DFT results

orthorhombic ScSbS3 [Pnma] by r²SCAN → compression modulus 30 GPa
monoclinic Li2Ca5(CO3)6·2H2O(100) slab [P21/c] by r2SCAN+rVV10 → χ (semilocal DFT) 0.76 eV, ionisation potential from a semi-local functional 5.97 eV
triclinic bismuth iridium oxide Bi23IrO36 [P1] by r²SCAN → magnetic moment 0.0 Bohr magnetons per atom
TaNiPd [P4/nmm] by the RPA on formation and cohesion (on r2SCAN's orbitals) → energy of formation from the elements within the RPA -0.37 eV per atom, cohesive energy E_coh from ACFDT-RPA 5.67 eV per atom
orthorhombic rubidium gallium oxide RbGa3O5(211) slab [P212121] by r²SCAN (remark: may be polar) → surface energy γ 0.9 J/m²
RbHfAsSe [P21/m], start: r²SCAN, carriers: electrons by G0W0 from r2SCAN, with spin-orbit coupling where it matters, at 300 K → n-type DOS effective mass md* at the G₀W₀ level 1.23 m₀
rhombohedral calcium tin fluoride CaSnF6(01-12) slab [R-3], against: Si by r²SCAN → ionisation potential from a semi-local functional 10.64 eV, χ (semilocal DFT) 3.97 eV
cubic titanium tantalum carbide TiTa3C4(100) slab [Pm-3m], slab: large by learned potential, on a structure that it relaxed and DFT didn't → hydrogen adsorption energy predicted by a machine-learning interatomic potential on a structure optimised by the potential rather than by DFT 0.30 eV
hexagonal barium copper antimonide BaCuSb [P63/mmc], elements: metals by r²SCAN (remark: another defect is cheaper) → lowest E_f (antisite pair) 2.44 eV
rhombohedral LaCuO3(10-14) slab by r²SCAN → surface energy γ 1.2 J/m²
monoclinic LuGeSe3(102) slab [P21/c] by r2SCAN+D4 → surface energy γ 0.3 J/m²
monoclinic rubidium scandium titanium sulfide RbSc13Ti6S32 [P2/m] by PBEsol → volume per atom 24 Å³/atom